DFT results

| formula | case | method | remark | result |
|---|---|---|---|---|
| NiBi2 on Ge(001) | - | r²SCAN with HSE06 band edges | this method failed its lab check | electron barrier height 0.59 eV; hole barrier height 0.07 eV |
| GaN(0001) contacted by HfB₂ | - | r²SCAN with HSE06 band edges | this method failed its lab check | electron barrier height 1.84 eV; hole barrier height 1.31 eV |
| H interstitial at the NiSi₀.₅Ge₀.₅(10-1)/Si₀.₅Ge₀.₅(111) interface | impurity sheet density 1.88×10¹⁴ cm⁻² | hybrid DFT (HSE06) | an idealized interface; the same calculation in r2SCAN failed its lab check | interstitial site energy in the bulk-like region of Si₀.₅Ge₀.₅, referenced to the main interfacial site 1.63 eV; energy of an interstitial at the interface relative to the main interface site 0.00 eV; total energy with the impurity replacing Ge in the first atomic layer of NiSi₀.₅Ge₀.₅ minus that with it at the main interface site -0.11 eV; interstitial site energy in the bulk-like region of NiSi₀.₅Ge₀.₅, referenced to the main interfacial site 0.63 eV |
| film of tetragonal CdSnP₂(100) on tetragonal InGaAs₂(001) [zincblende (100)], coincidence cell 3 | - | hybrid DFT (HSE06) | not checked against measurements | valence-band offset (CdSnP₂ minus InGaAs₂) -0.38 eV; conduction-band offset (CdSnP₂ minus InGaAs₂) 0.24 eV |
| InGaAs₂(110) contacted by PtBi | - | DFT (r2SCAN) | - | energy per unit interface area 0.30 J m⁻² |
| P4/nmm LaCuOS(001) on I41/amd HfSiO4(100) | - | r²SCAN+rVV10 with HSE06 band edges | - | valence-band offset (LaCuOS minus HfSiO₄) 4.52 eV; conduction-band offset (LaCuOS minus HfSiO₄) 0.09 eV |
| interface between largely disordered LaRu and a-Al₂O₃, with 2 O/nm² at the interface | - | r²SCAN with HSE06 band edges | a learned potential made the glass; doubtful | hole barrier height 5.213 eV |
| GaSb(110) contacted by HfN | - | DFT (r2SCAN) | - | energy per unit interface area 1.13 J m⁻² |